Q: What does vdW-DF-cx give for Sr<sub>2</sub>RuS<sub>4</sub> (space group I4/mmm, tetragonal) (at 1 GPa)?
A: The theoretical bandgap energy is 0.0 eV.